First-principles data

HSE03 predicts that HfTiO4(100) [I-4m2, no. 119] (slab thickness = 7.8 Å) has an ionization potential of 7.8 eV.
PBE predicts that a niobium substitutional on tungsten in WMoN2 [Pmm2, no. 25] (substitution level 1/8) has a density of states within about 0.4 eV of the Fermi level of 0.526 states/eV per atom.
HSEsol gives a 2D sheet of Al4Ga2Se3S3 an electron affinity of 3.8 eV.
LDA gives a 2D sheet of TiMo3Te8 [Pm, no. 6] (layer count 1) (remark: doubtful) a work function of 5.1 eV.